Calculated properties

Formula; Space group; Case; Method; Remark; Result
ScPd2Ni; P4/mmm; neutral Ni vacancy defect (Vac_Ni), 32 atoms per supercell; DFT (r2SCAN); doubtful; net spin magnetic moment per cell 2.503 μ_B
stillwellite-type strontium borophosphate; -; neutral H interstitial (H_i), 24 atoms per supercell; MS2; -; net spin magnetic moment per cell 1 μ_B
Sn4GeS4Se; Cm; In substituting for Sn (site 1 of 4), 1 in 12; hybrid DFT (HSE06); doubtful: a missing or small moment may come from starting with too little spin, or none; "net spin magnetic moment per cell 0.000 μ_B; highest spin moment of any atom 0.000 μ_B"
titanium orthosilicate; F-43m; Ti-site Nb (Nb_Ti), 1 out of 4; DFT (PBEsol); -; "net spin magnetic moment per cell 0.999 μ_B; highest spin moment of any atom 0.441 μ_B"
wurtzite MgSe; P63mc; Cr substituting for Mg, 1 in 24; DFT-LDA; -; "net spin magnetic moment per cell 4 μ_B; highest spin moment of any atom 3.692 μ_B"
zircon-type lutetium orthovanadate; I41/amd; Lu-site Ta (Ta_Lu), 1 out of 6; r2SCAN+rVV10; -; "net spin magnetic moment per cell 2 μ_B; highest spin moment of any atom 0.646 μ_B"
CdB2GeO6; R-3; Be substituting for B, 1 in 8; DFT (r2SCAN); -; "net spin magnetic moment per cell 1 μ_B; highest spin moment of any atom 0.178 μ_B"
Ga5Al2As5Sb2; Cm; neutral Sb vacancy defect (Vac_Sb) (next to 3 Al and 1 Ga), 42 atoms per supercell; DFT (r2SCAN); doubtful: the moment doesn't fit the electron count, so bands are partly filled on this k-mesh; "net spin magnetic moment per cell 0.755 μ_B; highest spin moment of any atom 0.087 μ_B"
half-Heusler TiPtGe; F-43m; Pt-site Zr (Zr_Pt), 1 out of 8; hybrid DFT (HSE06); -; "net spin magnetic moment per cell 4 μ_B; highest spin moment of any atom 0.685 μ_B"
CuGaBr4; I-4; Br-site Te (Te_Br), 1 out of 20; DFT-LDA; -; "net spin magnetic moment per cell 1 μ_B; highest spin moment of any atom 0.641 μ_B"
CsHgFCl2; P21/m; F-site O (O_F), 1 out of 6; DFT (r2SCAN); -; net spin magnetic moment per cell 1 μ_B
Rh12CoNi3; P4/mmm; Rh-site Ir (Ir_Rh) (site 1 of 5), x_Ir = 8.33%; OFR2; doubtful; net spin magnetic moment per cell 8.647 μ_B
TlCdSbBr6; P312; neutral H interstitial (H_i), 27 atoms per supercell; DFT (r2SCAN); -; "net spin magnetic moment per cell 1 μ_B; highest spin moment of any atom 0.457 μ_B"
ordered Cs0.5K0.5O; C2/c; K-site Ba (Ba_K), 1 out of 8; hybrid DFT (HSE06); doubtful; "net spin magnetic moment per cell 0.000 μ_B; highest spin moment of any atom 0.000 μ_B"
MoSCl3; P-1; Cl-site O (O_Cl) (site 2 of 3), 1 out of 24; r2SCAN+D3(BJ); -; "net spin magnetic moment per cell 7 μ_B; highest spin moment of any atom 0.765 μ_B"
Li2SiTeO6; R3; neutral Li vacancy defect (Vac_Li) (6-fold site), 70 atoms per supercell; DFT (PBEsol); -; "net spin magnetic moment per cell 1 μ_B; highest spin moment of any atom 0.071 μ_B"
SnSiGe2; Pmc21; Nb substituting for Sn (site 2 of 2), 1 in 8; r2SCAN+rVV10; -; "net spin magnetic moment per cell 1.035 μ_B; highest spin moment of any atom 0.742 μ_B"
PbCdZn2Se4; I-4; Li substituting for Pb, 1 in 4; DFT (r2SCAN); doubtful; "net spin magnetic moment per cell 0.111 μ_B; highest spin moment of any atom 0.065 μ_B"
OsCd2C6N6; P-31m; neutral Cd vacancy defect (Vac_Cd), 30 atoms per supercell; DFT (PBEsol); -; "net spin magnetic moment per cell 2 μ_B; highest spin moment of any atom 0.351 μ_B"
Sb3Te2S; P-3m1; neutral B interstitial, 48-atom cell; rVV10; doubtful; "net spin magnetic moment per cell 0.176 μ_B; highest spin moment of any atom 0.028 μ_B"
NaHf2VF11; C2/m; O substituting for F (site 1 of 5), 1 in 22; DFT (r2SCAN); -; "net spin magnetic moment per cell 5 μ_B; highest spin moment of any atom 2.049 μ_B"
In3Al3PAs5; R3; Al-site Sn (Sn_Al) (site 3 of 3), 1 out of 6; DFT (r2SCAN); doubtful; "net spin magnetic moment per cell 0.255 μ_B; highest spin moment of any atom 0.041 μ_B"
Cu2CrGaO4; C2/m; Cd substituting for Cu, 1 in 8; SOGGA; doubtful: the moment doesn't fit the electron count, so bands are partly filled on this k-mesh; "net spin magnetic moment per cell 0.866 μ_B; highest spin moment of any atom 2.756 μ_B"
platinum(II) sulfide; P42/m; Pt-site Ir (Ir_Pt) (site 1 of 3), 1 out of 16; vdW-DF2; doubtful: the moment doesn't fit the electron count, so bands are partly filled on this k-mesh; "net spin magnetic moment per cell 0.790 μ_B; highest spin moment of any atom 0.450 μ_B"
CaSnO3; R-3; Au substituting for Sn, 25% Au; r2SCAN+rVV10; -; "net spin magnetic moment per cell 1 μ_B; highest spin moment of any atom 0.355 μ_B"
Mg3ZnSi2O8; P-3m1; Si-site In (In_Si), 1 out of 6; DFT (r2SCAN); -; "net spin magnetic moment per cell 0.999 μ_B; highest spin moment of any atom 0.135 μ_B"
tetragonal PbTiO3; P4mm; Te substituting for Pb, 1 in 8; DFT (r2SCAN); -; "net spin magnetic moment per cell 2 μ_B; highest spin moment of any atom 0.198 μ_B"
Cs2CrHg2Br4; I4/mmm; Hg-site Cd (Cd_Hg), 1 out of 8; TASK; -; "net spin magnetic moment per cell 16 μ_B; highest spin moment of any atom 3.923 μ_B"
Sc3NO3; P21/m; N-site C (C_N), 1 out of 4; DFT (r2SCAN); -; "net spin magnetic moment per cell 1 μ_B; highest spin moment of any atom 0.510 μ_B"
matlockite-type CaFCl; -; Cl-site Se (Se_Cl), +1.2% (001) epitaxial strain, dopant fraction 1/8; DFT (r2SCAN); -; "net spin magnetic moment per cell 1 μ_B; highest spin moment of any atom 0.627 μ_B"
CuBiO2; Immm; P substituting for O, 1 in 16; PBEsol+D3(BJ); doubtful: the moment doesn't fit the electron count, so bands are partly filled on this k-mesh; "net spin magnetic moment per cell 0.760 μ_B; highest spin moment of any atom 0.135 μ_B"
Ba2YAuO6; Fm-3m; neutral Y vacancy defect (Vac_Y), 40 atoms per supercell; PBEsol+SOC; doubtful: the moment doesn't fit the electron count, so bands are partly filled on this k-mesh; "net spin magnetic moment per cell 2.723 μ_B; highest spin moment of any atom 0.284 μ_B; largest single-atom μ_orb (magnitude) 0.096 μ_B"